{"compound": "CrW2CN2", "space_group": "No. 5", "system": "pressurized to 5 GPa", "method": "PBEsol", "lowest optical-branch frequency at the BZ center (negative for an imaginary mode) [1/cm]": 215.3}